Computed values

According to r2SCAN+rVV10, a germanium-on-phosphorus substitution in Ag3PO4 in R3c (on 1 of 8 sublattice sites) has a substitutional energy of 3.8 eV.
At the PBEsol level, Al substituting for As in PtPd5As in P4/mmm (1 in 4) shows a substitutional energy of -0.6 eV.
At the HSE06 level, an iodine-on-sulfur substitution (site 3 of 3) in Cd6S5Se in Pmmm (on 1 of 20 sublattice sites) shows a substitutional energy of 0.7 eV.
At the HSE06 level, a nickel-on-silicon substitution in Sc5SiS4 in I4/m (on 1 of 4 sublattice sites) (remark: doubtful: it includes the strain energy of another functional's geometry) shows a substitutional energy of 1.0 eV.
According to r2SCAN, a scandium-on-strontium substitution in K2NiF4-type RuSr2O4 (on 1 of 10 sublattice sites) has a substitutional energy of -0.6 eV.
According to PBEsol, a chromium-on-iron substitution in NiCo3Fe in R3m (on 1 of 7 sublattice sites) (remark: doubtful) has a substitutional energy of -0.1 eV.
According to HSE06, Sn substituting for Si in Zr2Ge3SiN8 in R3m (1 in 4) (remark: doubtful: it includes the strain energy of another functional's geometry) has a substitutional energy of 2.4 eV.
According to PET-OMat-S (machine-learned potential), an arsenic-on-antimony substitution in TlCs2Sb in Imm2 (on 1 of 9 sublattice sites) has a substitutional energy of 0.1 eV.
At the optB86b-vdW level, an arsenic-on-silicon substitution (site 1 of 7) in SnSi13 in Imm2 (on 1 of 26 sublattice sites) (remark: doubtful: it includes the strain energy of another functional's geometry) shows a substitutional energy of 0.5 eV.
At the MACE-MPA-0 (machine-learned potential) level, a tantalum-on-zirconium substitution in Zn3Zr in Pm-3m (on 1 of 8 sublattice sites) shows a substitutional energy of 0.8 eV.
According to PBEsol, a gold-on-rhodium substitution in PtRh3 in Pm-3m (on 1 of 24 sublattice sites) has a substitutional energy of 0.6 eV.
According to PBEsol, Br substituting for Cl (site 2 of 2) in KLaIn2Cl6 in R3 (1 in 18) has a substitutional energy of 0.3 eV.
At the MACE-MPA-0 (machine-learned potential) level, a hafnium-on-lanthanum substitution (site 1 of 2) in AlLaGe in P63/mmc (on 1 of 12 sublattice sites) shows a substitutional energy of 2.1 eV.
According to vdW-DF3-opt2, a lanthanum-on-hafnium substitution (15-fold site) in Hf5Si3 in P-31m (on 1 of 30 sublattice sites) (remark: doubtful: it includes the strain energy of another functional's geometry) has a substitutional energy of 1.3 eV.
At the r2SCAN+rVV10 level, a tungsten-on-mercury substitution in zinc-blende HgSe in F-43m (on 1 of 16 sublattice sites) shows a substitutional energy of 2.4 eV.
According to PBEsol, a germanium-on-carbon substitution (next to 4 Ta and 2 W) in TiW3Ta2C6 in P4mm (on 1 of 24 sublattice sites) has a substitutional energy of 4.3 eV.